Compound  Space group  Theory  Formation enthalpy [eV/atom]
ZrCu2Be2  I4/mmm  r2SCAN  -0.15
beta-BaZn2P2  -  r2SCAN  -0.82
DyS2  P4/nmm  r2SCAN  -1.94
CdMoTeO6  P-421m  r²SCAN+D4  -1.68
Na2SrS2  P-3m1  r²SCAN+rVV10  -1.74
Na2Zn3As2Te  P6_3mc  r2SCAN  -0.57
PtInGa  F-43m  r²SCAN+rVV10  -0.54
Sc16O21  P-1  r2SCAN  -3.61
CaZn2Ge2  I4/mmm  r2SCAN  -0.37
CeCl2F6  Cm  r2SCAN  -2.32
SrBiO2I  Cmcm  HSE06  -1.87
HfSeIBr  Pnma  r²SCAN+rVV10  -1.35
ThSe2  Pnma  r²SCAN+rVV10  -2.04
Ba2SbI  I4_1/amd  r²SCAN+rVV10  -1.66
monoclinic YNbO4  -  HSE06  -3.30
DyRh2Sn  Fm-3m  r2SCAN  -0.84
Li2CuUO4  I-4m2  r²SCAN+U  -2.39
ZrZnGa2  P4_2/mmc  r2SCAN  -0.53
Th3Sb4  I-43d  r2SCAN  -1.11
NaReP2  P6_3/mmc  r²SCAN+rVV10  -0.48
K2PbCl6  P312  r²SCAN+rVV10  -1.53
K3Ba3AsP2  Imm2  r²SCAN+rVV10  -0.91
TlPt2Se3  P6_3mc  r2SCAN  -0.52
Ge2AsP3  Pnma  r2SCAN  -0.03